Calculated properties

Formula  Symmetry  System  Method  Remark  Result
NbV$_{4}$Pt$_{5}$  P4/mmm, #123  (101) slab, 10.7 Å thick film  HISS  -  workfunction 4.47 eV
TlInCdGeSe4  I222  -  rev-vdW-DF2  doubtful: the cell and its end members may not have kept one structure  mixing energy relative to Tl$_{2}$CdGeSe$_{4}$ and In$_{2}$CdGeSe$_{4}$ in the I-42m structure 0.855 meV atom⁻¹
Pt$_{3}$SeS$_{5}$  -  substitutional Cu on the Pt site (Cu$_{Pt}$) (next to 6 S) in a sheet, 1 of 9 replaced  PBEsol  -  net spin magnetic moment per cell 1 μ_B; maximum atom-resolved spin moment 0.240 μ_B
roterbärite (CuPdBiSe$_{3}$)  -  -  optB88-vdW  -  calculated energy gap 0.37 eV